DFT results

NaTlSe (P3m1)
functional: r2SCAN+rVV10
bulk modulus: 18 GPa

HgMo3Te2Se4 (P-6m2)
functional: r2SCAN+rVV10
E_form: -0.51 eV/atom